formula & symmetry & method & calculated bandgap energy [eV] \\
\hline
ordered Hf$_{0.75}$Zr$_{0.25}$O$_{2}$ & I-42m & r2SCAN meta-GGA & 5.04 \\